(100) Cs₂TcBr₄I₂ surface (I4/mmm, No. 139), 11.7 Å film
functional: PBEsol
work function: 5.36 eV

(111) L12-ordered AgCu₃ surface, 8.6 Å film
functional: HSE06
remark: doubtful: it includes the strain energy of another functional's geometry
surface energy: 1.05 J/m²